Computed values

| formula | space group | case | functional | remark | result |
|---|---|---|---|---|---|
| Zr2PdCu3In2 | P-4m2 | Zn substituting for In, 1 in 8 | HSEsol | - | DOS within ~0.4 eV of EF 0.223 states/eV per atom |
| Cd4HgSeTe4 | Cm, no. 8 | Ga atom occupying a Cd lattice site (site 4 of 4), 1 out of 12 | LDA | doubtful: it includes the strain energy of another functional's geometry | substitution energy E_sub 0.66 eV |
| Co3Cu6NiPt2 | Cm, no. 8 | - | GGA-PBEsol | - | net magnetization 0.42 μ_B/atom |
| C14 Cr2Ti | P63/mmc, no. 194 | (10-10) facet, film 4.2 angstroms in thickness | HSE | - | WF 3.90 eV |